Compound & Symmetry & Theory & Result \\
\hline
Li2UF5 & Pmmn, No. 59 & r²SCAN+U & minimum Li–F interatomic distance 1.86 Å; minimum U–F interatomic distance 2.40 Å \\
La8RuAg2C & P-1 & DFT (r2SCAN) & n(Ag 4d) per atom summed over filled states 9.7; centroid of the occupied Ag 4d PDOS (E$_F$ = 0) -4.94 eV; n(C 2p) per atom summed over filled states 3.1; centroid of the occupied C 2p PDOS (E$_F$ = 0) -1.81 eV \\
KSrPS$_4$ & Pnma & r²SCAN+rVV10 & average Bader volume per K atom 22.2 Å^3; average Bader volume per Sr atom 18.6 Å^3; average Bader volume per P atom 9.8 Å^3; average Bader volume per S atom 32.2 Å^3 \\
Ce-Mg-Rh compound CeMg$_2$Rh$_3$ & P$\bar{3}$m1 & DFT (r2SCAN) & volume-normalised absorption cross-section of a small spherical particle in water over 400–700 nm 13 μm²/μm³; volume-normalised absorption cross-section of a small spherical particle in water over 700–1350 nm 4.5 μm²/μm³ \\